Simulation summary

Within r2SCAN+rVV10, a (21-31) slab of MoPt2P7F24 (space group R3m, no. 160) is found to have a surface energy σ of 0.13 J/m^2.
K3Al12O4N10 (space group P-42m) was studied in r2SCAN+rVV10, where its shear modulus equals 22 GPa and its elastic modulus equals 51 GPa.
Within r2SCAN, the neutral Mg vacancy in AuCu3-type Pd3Mg is found to have a vacancy-induced change in total magnetic moment of 0.00 μ_B.
Ti16Ge8O47Se (space group P1, no. 1) (spin polarisation off) was studied in HSE06, where its formation energy equals -2.60 eV/atom.
Within r2SCAN, AlBe2Zn12Mg4CuTe20 (space group I-4, no. 82) is found to have a density of 5.10 g cm⁻³, a decomposition energy ΔE_d (compound minus competing phases) of 22 meV/atom and an atomization energy per atom of 2.74 eV/atom.
Within r2SCAN, Mg3B4 (space group P63/mmc, no. 194) is found to have a formation energy of -0.15 eV/atom.
Sc3Se4 (space group Cmmm) was studied in r2SCAN, where its bulk modulus B_0 equals 66 GPa.
Within r2SCAN, Pd8Sc8Lu8H (space group C2/m, no. 12) (spin polarisation off) is found to have an average volume per atom of 20.4 A^3/atom.
Cu2MgSiSe4 (space group I-42m) was studied in HSE06, where its calculated minimum vertical gap between the valence and conduction bands equals 2.05 eV.
Within the study of adsorption in HSE06 (starting from r2SCAN's structures), the (0001) surface of V2Ga2C (space group P63/mmc) is found to have an oxygen adsorption energy calculated with the HSE06 hybrid functional of -0.27 eV.
Within r2SCAN, K2Mg2(SO4)3 (sulfate of potash magnesia) (space group P213, no. 198) is found to have a shear modulus of 39 GPa and an elastic modulus of 96 GPa.
CuWO4 (space group Cmmm) was studied in r2SCAN+U, where its shear modulus equals 62 GPa and its elastic modulus equals 156 GPa.
AgBaC8 (space group P6mm, no. 183) was studied in r2SCAN+rVV10, where its formation energy equals -0.06 eV/atom.
Within HSE06+D3, AlTe (aluminium monotelluride) (space group P-6m2, no. 187) is found to have an average volume per atom of 29.4 A^3/atom.
Zr17N18 (space group R-3m, no. 166) was studied in r2SCAN, where its formation energy equals -1.86 eV/atom.
GaVO4 (space group R-3) was studied in HSE06, where its calculated minimum vertical gap between the valence and conduction bands equals 4.45 eV and its calculated SOC-corrected band gap equals 4.43 eV.